Computed values

bond scission in Ti(CH2)Cl3* giving TiCl3* and CH2* on C49-TiSi2(021) terminated by Si atoms (lattice constants a < c < b) was studied in rev-vdW-DF2 (remark: this method puts whole depositions too far uphill; the surface itself rearranges), where its reaction energy relative to isolated adsorbed species, without coadsorbate interactions equals -0.36 eV. the loss of one H atom from adsorbed CH2 to the Rh(111) surface, leaving CH* and H* was studied in rev-vdW-DF2 (remark: not checked against measurements), where its reaction energy relative to isolated adsorbed species, without coadsorbate interactions equals -0.59 eV.